DFT results

Crystal, Space group, Theory, Result
BaTa2O6, "P-31m, no. 162", DFT (PBEsol), C13 52.09 GPa; C33 93.26 GPa; C44 30.84 GPa; Poisson's ratio from the Hill-averaged bulk and shear moduli 0.324; v_L (polycrystal) 4.539 km/s; polycrystalline shear wave velocity 2.317 km/s
TiVCo2P2, "P-4m2, no. 115", DFT (PBEsol), C13 147.4 GPa; C33 317.5 GPa; C44 103.8 GPa; maximum local spin moment 0.729 μB; Poisson's ratio from the Hill-averaged bulk and shear moduli 0.295; v_L (polycrystal) 7.434 km/s
NbZn2Al, "P4/mmm, no. 123", HSE06 hybrid DFT, C13 75.69 GPa; C33 234.2 GPa; C44 102.0 GPa; Poisson's ratio from the Hill-averaged bulk and shear moduli 0.216; v_L (polycrystal) 6.089 km/s; polycrystalline shear wave velocity 3.663 km/s
Sc2RhNi, P4/mmm, DFT (PBEsol), C13 107.4 GPa; C33 187.4 GPa; C44 56.68 GPa; Poisson's ratio from the Hill-averaged bulk and shear moduli 0.329; v_L (polycrystal) 5.537 km/s; polycrystalline shear wave velocity 2.794 km/s
Cr2In, I4/mmm, HSE06 hybrid DFT, C13 118.6 GPa; C33 246.4 GPa; C44 116.6 GPa; Poisson's ratio from the Hill-averaged bulk and shear moduli 0.242; v_L (polycrystal) 6.182 km/s; polycrystalline shear wave velocity 3.606 km/s
Li2SrTiO4, "I-42m, no. 121", LDA+U, C13 54.42 GPa; C33 139.9 GPa; C44 32.99 GPa; Poisson's ratio from the Hill-averaged bulk and shear moduli 0.301; v_L (polycrystal) 6.397 km/s; polycrystalline shear wave velocity 3.411 km/s
YGaCO, "P63mc, no. 186", HSE06 hybrid DFT, C13 97.61 GPa; C33 266.5 GPa; C44 96.17 GPa; Poisson's ratio from the Hill-averaged bulk and shear moduli 0.239; v_L (polycrystal) 7.187 km/s; polycrystalline shear wave velocity 4.211 km/s
TiMoSb, "I4mm, no. 107", DFT (PBEsol), "C13 118.2 GPa; C33 303.1 GPa; C44 68.12 GPa; free-carrier plasma energy averaged over all directions 4.832 eV; ω_p (basal plane) 4.226 eV; bare c-axis plasma frequency ω_p,c 5.857 eV"
TiCu2, P6/mmm, r2SCAN meta-GGA, C13 83.37 GPa; C33 240.1 GPa; C44 41.27 GPa; Poisson's ratio from the Hill-averaged bulk and shear moduli 0.316; v_L (polycrystal) 5.580 km/s; polycrystalline shear wave velocity 2.896 km/s
BaCrNiAs2, "I-4m2, no. 119", DFT (PBEsol), C13 53.35 GPa; C33 97.19 GPa; C44 45.53 GPa; maximum local spin moment 2.059 μB; Poisson's ratio from the Hill-averaged bulk and shear moduli 0.258; v_L (polycrystal) 4.404 km/s
ZrIr2Pd, "P4/mmm, no. 123", HSE06 hybrid DFT, C13 193.9 GPa; C33 399.3 GPa; C44 180.9 GPa; Poisson's ratio from the Hill-averaged bulk and shear moduli 0.262; v_L (polycrystal) 5.407 km/s; polycrystalline shear wave velocity 3.072 km/s
TaZn2Si, "P4/mmm, no. 123", HSE06 hybrid DFT, C13 119.2 GPa; C33 160.8 GPa; C44 75.47 GPa; Poisson's ratio from the Hill-averaged bulk and shear moduli 0.312; v_L (polycrystal) 4.826 km/s; polycrystalline shear wave velocity 2.521 km/s
KNa4I5, "R-3m, no. 166", DFT (PBEsol), C13 12.04 GPa; C33 24.87 GPa; C44 11.35 GPa; Poisson's ratio from the Hill-averaged bulk and shear moduli 0.277; v_L (polycrystal) 2.722 km/s; polycrystalline shear wave velocity 1.512 km/s
CuCNSe, P63mc, DFT (PBEsol), C13 31.52 GPa; C33 188.1 GPa; C44 8.44 GPa; Poisson's ratio from the Hill-averaged bulk and shear moduli 0.359; v_L (polycrystal) 4.303 km/s; polycrystalline shear wave velocity 2.019 km/s
Li2TlSbO4, "I-42m, no. 121", HSE06 hybrid DFT, C13 38.12 GPa; C33 60.67 GPa; C44 5.50 GPa; Poisson's ratio from the Hill-averaged bulk and shear moduli 0.394; v_L (polycrystal) 3.425 km/s; polycrystalline shear wave velocity 1.433 km/s
BaZnGa, "P-6m2, no. 187", DFT (PBEsol), "C13 23.48 GPa; C33 56.58 GPa; C44 13.07 GPa; free-carrier plasma energy averaged over all directions 4.351 eV; ω_p (basal plane) 5.047 eV; bare c-axis plasma frequency ω_p,c 2.420 eV"
Ba2AuSi, "R3m, no. 160", DFT (PBEsol), "C13 5.52 GPa; C33 27.69 GPa; C44 1.74 GPa; free-carrier plasma energy averaged over all directions 2.607 eV; ω_p (basal plane) 2.912 eV; bare c-axis plasma frequency ω_p,c 1.853 eV"
MgAgInSn, "P3m1, no. 156", DFT (PBEsol), "C13 29.68 GPa; C33 121.6 GPa; C44 23.35 GPa; free-carrier plasma energy averaged over all directions 5.574 eV; ω_p (basal plane) 5.681 eV; bare c-axis plasma frequency ω_p,c 5.353 eV"
WCuPtNi, I-4m2, DFT (PBEsol), "C13 236.0 GPa; C33 367.0 GPa; C44 123.5 GPa; free-carrier plasma energy averaged over all directions 3.812 eV; ω_p (basal plane) 4.451 eV; bare c-axis plasma frequency ω_p,c 1.994 eV"
Be2CuInTe4, "I-42m, no. 121", DFT (PBEsol), C13 42.99 GPa; C33 81.53 GPa; C44 36.66 GPa; Poisson's ratio from the Hill-averaged bulk and shear moduli 0.285; v_L (polycrystal) 4.030 km/s; polycrystalline shear wave velocity 2.211 km/s
Y2LiSn, "P4/mmm, no. 123", DFT (PBEsol), "C13 41.77 GPa; C33 83.23 GPa; C44 45.96 GPa; free-carrier plasma energy averaged over all directions 3.292 eV; ω_p (basal plane) 3.507 eV; bare c-axis plasma frequency ω_p,c 2.814 eV"
AgCu2Sn, P4mm, HSE06 hybrid DFT, C13 69.90 GPa; C33 102.3 GPa; C44 21.52 GPa; Poisson's ratio from the Hill-averaged bulk and shear moduli 0.374; v_L (polycrystal) 3.619 km/s; polycrystalline shear wave velocity 1.622 km/s
MoSi2-type Au2Al, -, DFT (PBEsol), C13 142.7 GPa; C33 218.9 GPa; C44 49.47 GPa; Poisson's ratio from the Hill-averaged bulk and shear moduli 0.407
Mg2CdZn2S5, I-4m2, DFT-LDA, C13 61.22 GPa; C33 90.20 GPa; C44 28.67 GPa; Poisson's ratio from the Hill-averaged bulk and shear moduli 0.360; v_L (polycrystal) 5.292 km/s; polycrystalline shear wave velocity 2.478 km/s
LuZrPSe, "R3m, no. 160", DFT (PBEsol), "C13 81.80 GPa; C33 186.3 GPa; C44 82.76 GPa; free-carrier plasma energy averaged over all directions 2.284 eV; ω_p (basal plane) 2.506 eV; bare c-axis plasma frequency ω_p,c 1.758 eV"
Na4BaP2, "R-3m, no. 166", WC, C13 14.52 GPa; C33 48.84 GPa; C44 16.83 GPa; Poisson's ratio from the Hill-averaged bulk and shear moduli 0.243; v_L (polycrystal) 4.506 km/s; polycrystalline shear wave velocity 2.627 km/s
NbRuCu2, "P4/mmm, no. 123", DFT (PBEsol), "C13 172.1 GPa; C33 255.1 GPa; C44 111.4 GPa; free-carrier plasma energy averaged over all directions 4.904 eV; ω_p (basal plane) 5.418 eV; bare c-axis plasma frequency ω_p,c 3.666 eV"
Ti2WNi, "P4/mmm, no. 123", DFT (PBEsol), C13 126.8 GPa; C33 278.5 GPa; C44 64.10 GPa; Poisson's ratio from the Hill-averaged bulk and shear moduli 0.352; v_L (polycrystal) 5.213 km/s; polycrystalline shear wave velocity 2.491 km/s
Ga2Al3P2As3, R3m, DFT (PBEsol), C13 38.89 GPa; C33 152.6 GPa; C44 38.37 GPa; Poisson's ratio from the Hill-averaged bulk and shear moduli 0.260; Vickers hardness (empirical model) 6.603 GPa; v_L (polycrystal) 5.908 km/s
CsNaZnS2, "I-4m2, no. 119", LDA+U, C13 19.60 GPa; C33 44.46 GPa; C44 15.48 GPa; Poisson's ratio from the Hill-averaged bulk and shear moduli 0.267; v_L (polycrystal) 3.767 km/s; polycrystalline shear wave velocity 2.124 km/s
SrMgOTe, "P63mc, no. 186", DFT (PBEsol), C13 32.32 GPa; C33 70.45 GPa; C44 28.17 GPa; Poisson's ratio from the Hill-averaged bulk and shear moduli 0.285; v_L (polycrystal) 4.284 km/s; polycrystalline shear wave velocity 2.347 km/s
CaAgSeCl, "R-3m, no. 166", rVV10, C13 29.94 GPa; C33 31.60 GPa; C44 23.06 GPa; Poisson's ratio from the Hill-averaged bulk and shear moduli 0.310